Calculated properties

[HSE12] Hg2Zn2STe3 in Cm, (010) surface, 10.8 Å film: ionization potential = 5.87 eV
[PBEsol] BeCd2SeTe2 in Imm2, (010) slab, t_film = 8.5 Å: ionization potential = 5.03 eV
[PBEsol] MnFe6Ge in P-6m2, O_{i}⁰ center, 24-atom simulation cell (remark: doubtful): density of states within about 0.4 eV of the Fermi level = 1.080 states/eV per atom, spin polarisation near the Fermi level = -8.79 %, net spin moment of the cell = 17.83 μB, largest spin moment on one atom = 2.018 μB
[PET-OMat-S (machine-learned potential)] Ta3W4Cr in P4/mmm: bulk modulus = 248 GPa
[PBEsol] YNiP2 in I-4m2, (100) slab, t_film = 9.4 Å: density of states within about 0.2 eV of the Fermi level = 0.464 states/eV per atom
[PBEsol] Ga2Al3As3Sb2 in Imm2, (100) surface, 4.1 Å film: surface energy = 0.56 J/m²
[r2SCAN+D3(BJ)-ATM] Cu2GaAlSe4 in I-42m, Sn_{Al} center, 1 out of 5: substitution energy = 2.22 eV
[r2SCAN+rVV10] Zr2RuGe2 in P4/mbm, neutral Zr-on-Ru antisite, 30-atom cell, from the pure elements: defect formation energy = 1.77 eV
[HSE06] TaNb5 in F-43m: density of states within about 0.4 eV of the Fermi level = 0.772 states/eV per atom, shear modulus (Hill average) = 52.72 GPa, Young's modulus (Hill average) = 144.9 GPa, highest zone-centre vibration of the computed cell = 345.5 cm⁻¹, energy of mixing from Nb and Ta in the Fd-3m structure = -25.93 meV/atom, Poisson's ratio (Hill average) = 0.374
[PET-OMAD-S (machine-learned potential)] In4GaP3As2 in Imm2, (100) slab, t_film = 6.2 Å: surface energy = 0.66 J/m²
[rev-vdW-DF2] BaSbAs in P3m1: computed band gap = 0.00 eV
[r²SCAN] FePt5 in P4/mmm, (110) slab, t_film = 7.7 Å: net moment = 0.73 μB per atom
[MACE-MPA-0 (machine-learned potential)] MoCo3Al2 in P4/mmm: volume = 12.1 Å³ per atom
[r2SCAN+D3(BJ)] Nb10Se3O in Amm2: density = 7.825 g/cm³, mean distance to the nearest neighbour = 2.588 Å, lattice constant a = 4.648 Å, lattice constant b = 4.644 Å, lattice constant c = 23.24 Å, mean distance from O to its 6 nearest neighbours = 2.490 Å
[PET-OMAD-S (machine-learned potential)] In2PSb in I-42d: volume = 29.5 Å³ per atom
[BLYP] Ti3RhZn2 in P4mm, (110) surface, 8.8 Å film: density of states within about 0.2 eV of the Fermi level = 1.044 states/eV per atom
[PET-OMAD-S+D3(BJ) (machine-learned potential)] Ba2Ga2Al2Se5S3 in P1: transverse speed of sound in a polycrystal = 2.006 km/s, elastic Debye temperature = 225.9 K
[LDA] Cs3RbIr2Cl2Br10 in Pmm2 (remark: doubtful: it includes the strain energy of another functional's geometry): energy of mixing from Cs2IrClBr5 and Rb2IrClBr5 in the I4mm structure = 3.104 meV/atom
[PBEsol] Pd2Ge in I4/mmm, Zn substituting for Ge, 1 in 8: substitution energy = 0.43 eV
[HSE06] SrAg2InGa in Imm2, V_{Sr}⁰ center, 25-atom simulation cell: density of states within about 0.4 eV of the Fermi level = 0.373 states/eV per atom
[r²SCAN] Mn5Fe2Ni3 in Cmmm (remark: doubtful: this method may have relaxed the cell to another structure than the given one): volume = 12.7 Å³ per atom
[r²SCAN] HfNb2VC4 in I4/mmm, (100) slab, t_film = 4.4 Å: surface energy = 1.64 J/m²
[PBEsol+SOC] SrSm2Al2O7 in I4/mmm: largest spin moment on one atom = 4.970 μB, largest orbital moment on one atom, in size = 1.801 μB
[rVV10] Hf2ZrSnSe8 in P2/m, As_{Se} center (site 3 of 4), 1 out of 16: substitution energy = 1.43 eV